Simulation summary

Q: What does the Bethe-Salpeter equation (on r2SCAN's bands) give for GaPH3Cl (space group Cm)?
A: The binding energy of the lowest singlet exciton by the Bethe-Salpeter equation is 0.777 eV, the height of the first bright exciton above the lowest singlet is 0.000 meV, the total oscillator strength of the first bright exciton is 5.09 per nm³, the best-polarised oscillator strength of the first bright exciton is 15.3 per nm³ and the height of the lowest singlet exciton above the lowest triplet is 237.1 meV.

Q: What does the Bethe-Salpeter equation (on r2SCAN's bands) give for trigonal WSc2Ba3O9 (space group P-3m1) (gap: G0W0)?
A: The binding energy of the lowest singlet exciton by the Bethe-Salpeter equation is 0.603 eV, the height of the first bright exciton above the lowest singlet is 455 meV, the separation of the lowest singlet from the first that isn't dark is 175 meV, the total oscillator strength of the first bright exciton is 0.21 per nm³, the best-polarised oscillator strength of the first bright exciton is 0.6 per nm³ and the height of the lowest singlet exciton above the lowest triplet is 291.5 meV.

Q: What does the Bethe-Salpeter equation (on r2SCAN's bands) give for monoclinic HfNa2Se3 (space group C2/m) (gap: G0W0)?
A: The binding energy of the lowest singlet exciton by the Bethe-Salpeter equation is 0.183 eV, the separation of the first bright exciton from the lowest singlet is 135 meV and the separation of the lowest singlet from the first that isn't dark is 135 meV.

Task: estimate the the Bethe-Salpeter equation (on r2SCAN's bands) result for orthorhombic NbCsB2O6 (space group Pmn2_1).
Answer: binding energy of the lowest singlet exciton by the Bethe-Salpeter equation 1.133 eV, height of the first bright exciton above the lowest singlet 450 meV, separation of the lowest singlet from the first that isn't dark 0.000 meV, total oscillator strength of the first bright exciton 0.13 per nm³, best-polarised oscillator strength of the first bright exciton 0.4 per nm³ and height of the lowest singlet exciton above the lowest triplet 362.0 meV

Task: estimate the the Bethe-Salpeter equation (on r2SCAN's bands) result for rhombohedral NbRbB6O12 (space group R-3c) (gap: G0W0).
Answer: binding energy of the lowest singlet exciton by the Bethe-Salpeter equation 1.997 eV, height of the first bright exciton above the lowest singlet 308 meV, separation of the lowest singlet from the first that isn't dark 0.000 meV, total oscillator strength of the first bright exciton 0.17 per nm³, best-polarised oscillator strength of the first bright exciton 0.3 per nm³ and height of the lowest singlet exciton above the lowest triplet 361.0 meV

Task: estimate the the Bethe-Salpeter equation (on r2SCAN's bands) result for monoclinic rubidium bichromate (space group C2/c).
Answer: binding energy of the lowest singlet exciton by the Bethe-Salpeter equation 3.045 eV, height of the first bright exciton above the lowest singlet 706 meV, separation of the lowest singlet from the first that isn't dark 0.000 meV, total oscillator strength of the first bright exciton 0.21 per nm³, best-polarised oscillator strength of the first bright exciton 0.6 per nm³ and height of the lowest singlet exciton above the lowest triplet 441.2 meV

Task: estimate the the Bethe-Salpeter equation (on r2SCAN's bands) result for orthorhombic Cs4Rb2O6 (space group Immm).
Answer: binding energy of the lowest singlet exciton by the Bethe-Salpeter equation 1.121 eV, height of the first bright exciton above the lowest singlet 137 meV, total oscillator strength of the first bright exciton 0.15 per nm³, best-polarised oscillator strength of the first bright exciton 0.4 per nm³ and height of the lowest singlet exciton above the lowest triplet 756.1 meV

Task: estimate the the Bethe-Salpeter equation (on r2SCAN's bands) result for tetragonal CsBrF (space group I4/mmm).
Answer: binding energy of the lowest singlet exciton by the Bethe-Salpeter equation 2.579 eV and height of the lowest singlet exciton above the lowest triplet 673.9 meV

Q: What does the Bethe-Salpeter equation (on r2SCAN's bands) give for tetragonal Hg3Cl2 (space group I4/mmm)?
A: The binding energy of the lowest singlet exciton by the Bethe-Salpeter equation is 0.362 eV and the separation of the lowest singlet from the first that isn't dark is 17 meV.

Task: estimate the the Bethe-Salpeter equation (on r2SCAN's bands) result for orthorhombic TaCsB2O6 (space group Pmn2_1) (gap: G0W0).
Answer: binding energy of the lowest singlet exciton by the Bethe-Salpeter equation 0.951 eV, height of the first bright exciton above the lowest singlet 200 meV, separation of the lowest singlet from the first that isn't dark 23 meV, total oscillator strength of the first bright exciton 0.32 per nm³, best-polarised oscillator strength of the first bright exciton 1.0 per nm³ and height of the lowest singlet exciton above the lowest triplet 237.3 meV

Task: estimate the the Bethe-Salpeter equation (on r2SCAN's bands) result for β-tetraphosphorus pentasulfide (gap: HSE06).
Answer: binding energy of the lowest singlet exciton by the Bethe-Salpeter equation 0.459 eV, height of the first bright exciton above the lowest singlet 28 meV, separation of the lowest singlet from the first that isn't dark 0.000 meV, total oscillator strength of the first bright exciton 0.28 per nm³, best-polarised oscillator strength of the first bright exciton 0.8 per nm³ and height of the lowest singlet exciton above the lowest triplet 246.0 meV

Q: What does the Bethe-Salpeter equation (on r2SCAN's bands) give for monoclinic tungstyl chloride (space group Cc)?
A: The binding energy of the lowest singlet exciton by the Bethe-Salpeter equation is 0.766 eV, the height of the first bright exciton above the lowest singlet is 323 meV, the total oscillator strength of the first bright exciton is 0.38 per nm³, the best-polarised oscillator strength of the first bright exciton is 1.1 per nm³ and the height of the lowest singlet exciton above the lowest triplet is 460.7 meV.

Q: What does the Bethe-Salpeter equation (on r2SCAN's bands) give for orthorhombic aluminium thiophosphate (space group P222)?
A: The binding energy of the lowest singlet exciton by the Bethe-Salpeter equation is 1.070 eV and the height of the lowest singlet exciton above the lowest triplet is 317.9 meV.

Q: What does the Bethe-Salpeter equation (on r2SCAN's bands) give for antifluorite sodium monoxide (gap: G0W0)?
A: The binding energy of the lowest singlet exciton by the Bethe-Salpeter equation is 0.651 eV, the separation of the first bright exciton from the lowest singlet is 0.000 meV, the separation of the lowest singlet from the first that isn't dark is 0.000 meV, the total oscillator strength of the first bright exciton is 3.90 per nm³, the best-polarised oscillator strength of the first bright exciton is 3.9 per nm³ and the height of the lowest singlet exciton above the lowest triplet is 99.1 meV.

Task: estimate the the Bethe-Salpeter equation (on r2SCAN's bands) result for cubic GaSrNaH6 (space group F-43m).
Answer: binding energy of the lowest singlet exciton by the Bethe-Salpeter equation 0.868 eV, height of the first bright exciton above the lowest singlet 666 meV, separation of the lowest singlet from the first that isn't dark 532 meV, total oscillator strength of the first bright exciton 1.35 per nm³, best-polarised oscillator strength of the first bright exciton 1.3 per nm³ and height of the lowest singlet exciton above the lowest triplet 314.7 meV

Q: What does the Bethe-Salpeter equation (on r2SCAN's bands) give for delafossite AgScO2 (space group R-3m)?
A: The binding energy of the lowest singlet exciton by the Bethe-Salpeter equation is 0.316 eV, the height of the first bright exciton above the lowest singlet is 0.000 meV, the total oscillator strength of the first bright exciton is 9.01 per nm³, the best-polarised oscillator strength of the first bright exciton is 13.5 per nm³ and the height of the lowest singlet exciton above the lowest triplet is 71.2 meV.

Q: What does the Bethe-Salpeter equation (on r2SCAN's bands) give for orthorhombic CsSbO2 (space group Pbcm)?
A: The binding energy of the lowest singlet exciton by the Bethe-Salpeter equation is 1.115 eV, the height of the first bright exciton above the lowest singlet is 0.000 meV, the separation of the lowest singlet from the first that isn't dark is 0.000 meV, the total oscillator strength of the first bright exciton is 1.46 per nm³, the best-polarised oscillator strength of the first bright exciton is 4.4 per nm³ and the height of the lowest singlet exciton above the lowest triplet is 420.1 meV.

Task: estimate the the Bethe-Salpeter equation (on r2SCAN's bands) result for cubic Na3OCl (space group Pm-3m) (gap: HSE06).
Answer: binding energy of the lowest singlet exciton by the Bethe-Salpeter equation 0.765 eV, height of the first bright exciton above the lowest singlet 0.000 meV, total oscillator strength of the first bright exciton 2.33 per nm³ and best-polarised oscillator strength of the first bright exciton 2.3 per nm³

Task: estimate the the Bethe-Salpeter equation (on r2SCAN's bands) result for rhombohedral Nb2LiNaO6 (space group R3).
Answer: binding energy of the lowest singlet exciton by the Bethe-Salpeter equation 0.769 eV, height of the first bright exciton above the lowest singlet 108 meV, separation of the lowest singlet from the first that isn't dark 108 meV, total oscillator strength of the first bright exciton 0.18 per nm³, best-polarised oscillator strength of the first bright exciton 0.3 per nm³ and height of the lowest singlet exciton above the lowest triplet 212.9 meV

Task: estimate the the Bethe-Salpeter equation (on r2SCAN's bands) result for cubic Cs2PoBr6 (space group Fm-3m).
Answer: binding energy of the lowest singlet exciton by the Bethe-Salpeter equation 0.751 eV, height of the first bright exciton above the lowest singlet 27 meV, total oscillator strength of the first bright exciton 0.61 per nm³ and height of the lowest singlet exciton above the lowest triplet 611.4 meV

Task: estimate the the Bethe-Salpeter equation (on r2SCAN's bands) result for monoclinic ZrCu2Cl6 (space group C2).
Answer: binding energy of the lowest singlet exciton by the Bethe-Salpeter equation 0.561 eV, height of the first bright exciton above the lowest singlet 0.000 meV, total oscillator strength of the first bright exciton 0.25 per nm³ and height of the lowest singlet exciton above the lowest triplet 43.2 meV

Q: What does the Bethe-Salpeter equation (on r2SCAN's bands) give for monoclinic antimony chloride oxide (space group C2/m)?
A: The binding energy of the lowest singlet exciton by the Bethe-Salpeter equation is 0.316 eV and the height of the first bright exciton above the lowest singlet is 0.000 meV.

Q: What does the Bethe-Salpeter equation (on r2SCAN's bands) give for rhombohedral strontium nitride hydride (space group R-3m)?
A: The binding energy of the lowest singlet exciton by the Bethe-Salpeter equation is 0.438 eV, the height of the first bright exciton above the lowest singlet is 0.000 meV, the total oscillator strength of the first bright exciton is 0.26 per nm³, the best-polarised oscillator strength of the first bright exciton is 0.4 per nm³ and the height of the lowest singlet exciton above the lowest triplet is 187.5 meV.

Q: What does the Bethe-Salpeter equation (on r2SCAN's bands) give for monoclinic TiBa2OF6 (space group Cc) (gap: G0W0)?
A: The binding energy of the lowest singlet exciton by the Bethe-Salpeter equation is 2.884 eV, the height of the first bright exciton above the lowest singlet is 1002 meV, the separation of the lowest singlet from the first that isn't dark is 565 meV, the total oscillator strength of the first bright exciton is 0.39 per nm³, the best-polarised oscillator strength of the first bright exciton is 1.2 per nm³ and the height of the lowest singlet exciton above the lowest triplet is 296.9 meV.

Task: estimate the the Bethe-Salpeter equation (on r2SCAN's bands) result for triclinic ReRbO2Cl4 (space group P1).
Answer: binding energy of the lowest singlet exciton by the Bethe-Salpeter equation 1.593 eV, height of the first bright exciton above the lowest singlet 621 meV, total oscillator strength of the first bright exciton 0.13 per nm³, best-polarised oscillator strength of the first bright exciton 0.4 per nm³ and height of the lowest singlet exciton above the lowest triplet 85.5 meV

Q: What does the Bethe-Salpeter equation (on r2SCAN's bands) give for tetragonal SrKSF (space group P4/mmm)?
A: The binding energy of the lowest singlet exciton by the Bethe-Salpeter equation is 0.752 eV, the height of the first bright exciton above the lowest singlet is 0.000 meV, the total oscillator strength of the first bright exciton is 1.60 per nm³, the best-polarised oscillator strength of the first bright exciton is 2.4 per nm³ and the height of the lowest singlet exciton above the lowest triplet is 160.0 meV.

Q: What does the Bethe-Salpeter equation (on r2SCAN's bands) give for rhombohedral strontium monouranate?
A: The binding energy of the lowest singlet exciton by the Bethe-Salpeter equation is 0.713 eV, the height of the first bright exciton above the lowest singlet is 43 meV, the total oscillator strength of the first bright exciton is 6.24 per nm³ and the height of the lowest singlet exciton above the lowest triplet is 296.9 meV.

Task: estimate the the Bethe-Salpeter equation (on r2SCAN's bands) result for monoclinic Ti3K2O7 (space group P2_1/m) (gap: G0W0).
Answer: binding energy of the lowest singlet exciton by the Bethe-Salpeter equation 1.186 eV, height of the first bright exciton above the lowest singlet 308 meV, separation of the lowest singlet from the first that isn't dark 142 meV, total oscillator strength of the first bright exciton 0.53 per nm³ and best-polarised oscillator strength of the first bright exciton 1.6 per nm³

Task: estimate the the Bethe-Salpeter equation (on r2SCAN's bands) result for monoclinic strontium monofluorophosphate (space group P2_1/c) (gap: G0W0).
Answer: binding energy of the lowest singlet exciton by the Bethe-Salpeter equation 1.153 eV, height of the first bright exciton above the lowest singlet 702 meV, separation of the lowest singlet from the first that isn't dark 702 meV, total oscillator strength of the first bright exciton 0.16 per nm³, best-polarised oscillator strength of the first bright exciton 0.5 per nm³ and height of the lowest singlet exciton above the lowest triplet 164.0 meV

Task: estimate the the Bethe-Salpeter equation (on r2SCAN's bands) result for orthorhombic PdK2S2 (space group Immm).
Answer: binding energy of the lowest singlet exciton by the Bethe-Salpeter equation 0.964 eV, height of the first bright exciton above the lowest singlet 666 meV, separation of the lowest singlet from the first that isn't dark 591 meV and height of the lowest singlet exciton above the lowest triplet 357.5 meV

Task: estimate the the Bethe-Salpeter equation (on r2SCAN's bands) result for orthorhombic LuSBr (space group Pmmn).
Answer: binding energy of the lowest singlet exciton by the Bethe-Salpeter equation 0.306 eV, separation of the lowest singlet from the first that isn't dark 306 meV and height of the lowest singlet exciton above the lowest triplet 58.8 meV

Q: What does the Bethe-Salpeter equation (on r2SCAN's bands) give for ThNF (space group R-3m)?
A: The binding energy of the lowest singlet exciton by the Bethe-Salpeter equation is 0.520 eV and the height of the lowest singlet exciton above the lowest triplet is 51.0 meV.